Ba-Pd-In compound BaPdIn (C2/m), (110) slab, 8.8 Å thin film
functional: TM
near-Fermi-level density of states (DOS, window half-width ≈ 0.2 eV): 0.667 states/eV per atom

Ba-Sr-Ca compound Ba$_2$Sr$_6$Ca (C2/m), (110) slab, 10.8 Å thin film
functional: DFT-HSE06
near-Fermi-level density of states (DOS, window half-width ≈ 0.2 eV): 1.191 states/eV per atom

CeAgAs$_2$ (cerium silver arsenide) (P4/nmm), (100) slab, 4.0 Å thin film
functional: DFT (LDA)
near-Fermi-level density of states (DOS, window half-width ≈ 0.2 eV): 2.200 states/eV per atom
spin polarization near E$_F$: 85.98 %
largest on-site spin moment: 0.593 Bohr magnetons

La8Zn (I4/mmm), (110) surface, 7.5 Å film
functional: DFT-PBEsol
near-Fermi-level density of states (DOS, window half-width ≈ 0.2 eV): 1.575 states/eV per atom

Hf3TiIn (Cmcm), (001) surface, 8.7 Å film
functional: r2SCAN+SOC
near-Fermi-level density of states (DOS, window half-width ≈ 0.2 eV): 1.062 states/eV per atom

Ti-W compound TiW$_3$ (Immm), (010) slab, 4.4 Å thin film
functional: HSEsol
near-Fermi-level density of states (DOS, window half-width ≈ 0.2 eV): 0.795 states/eV per atom

TaMoN (tantalum molybdenum nitride) (R3m), (11$\bar{2}$0) slab, 4.4 Å thin film
functional: DFT-r2SCAN
near-Fermi-level density of states (DOS, window half-width ≈ 0.2 eV): 0.456 states/eV per atom

Mg-Ir-Ag compound Mg$_6$Ir$_2$Ag (P$\bar{3}$m1), (10$\bar{1}$0) slab, 7.9 Å thin film
functional: optB86b-vdW
remark: doubtful
near-Fermi-level density of states (DOS, window half-width ≈ 0.2 eV): 0.426 states/eV per atom

Rh-Co compound RhCo$_2$ (P4/nmm), (100) slab, 6.5 Å thin film
functional: DFT-r2SCAN
near-Fermi-level density of states (DOS, window half-width ≈ 0.2 eV): 1.154 states/eV per atom
spin polarization near E$_F$: -54.27 %
largest on-site spin moment: 2.092 Bohr magnetons

Ca3Cu4Si2 (C2/m)
functional: SG4
near-Fermi-level density of states (DOS, window half-width ≈ 0.2 eV): 0.420 states/eV per atom

Ta-Ru compound Ta$_5$Ru (P4/mmm), (110) slab, 6.8 Å thin film
functional: DFT-r2SCAN
near-Fermi-level density of states (DOS, window half-width ≈ 0.2 eV): 1.214 states/eV per atom

W-Ir-Rh compound W$_2$IrRh (I4/mmm)
functional: DFT-r2SCAN
near-Fermi-level density of states (DOS, window half-width ≈ 0.2 eV): 0.416 states/eV per atom
average v$_F$: 7.716 10⁵ m/s

Y3Ag3Si2Ge (P-62m), (10-10) surface, 12.1 Å film
functional: vdW-DF
near-Fermi-level density of states (DOS, window half-width ≈ 0.2 eV): 0.248 states/eV per atom

Sr-Ca-Au-Ag compound SrCaAuAg (F$\bar{4}$3m), (110) slab, 5.2 Å thin film
functional: HISS
remark: doubtful
near-Fermi-level density of states (DOS, window half-width ≈ 0.2 eV): 0.552 states/eV per atom

RuSrPF (P4/nmm)
functional: DFT (LDA)
near-Fermi-level density of states (DOS, window half-width ≈ 0.2 eV): 0.296 states/eV per atom

Ca-Mg-La-Ag compound CaMgLaAg (P4mm), (110) slab, 5.3 Å thin film
functional: r2SCAN+SOC
near-Fermi-level density of states (DOS, window half-width ≈ 0.2 eV): 0.858 states/eV per atom